We ran r2SCAN with hybrid band edges on amorphous P0.8Al0.2O2.3 on GaN (remark: a learned potential made the glass) and found that its ΔE_v (barrier for holes) is 1.19 eV.

We ran HSE06 with spin–orbit coupling on the In0.3125Ga0.6875As0.125Sb0.875/InAlSb (In content 12.5%) interface, coherently strained to (001)-oriented GaSb and found that its CBO (In0.125Al0.875Sb − In0.3125Ga0.6875As0.125Sb0.875) is 0.697 eV, its VBO (In0.3125Ga0.6875As0.125Sb0.875 − In0.125Al0.875Sb) is 0.321 eV, its calculated energy gap of In0.3125Ga0.6875As0.125Sb0.875 is 0.333 eV and its calculated energy gap of In0.125Al0.875Sb is 1.35 eV.

When WSe2 on Mo0.5W0.5Te2 is calculated with HSE06 with r2SCAN's spin-orbit shift, the calculated energy gap of Mo0.5W0.5Te2 is 1.29 eV and the calculated energy gap of WSe2 is 1.72 eV.

When tetragonal LiTa6C6F2 in P-4m2 is calculated with DFT (r2SCAN), the calculated band gap is 0.00 eV.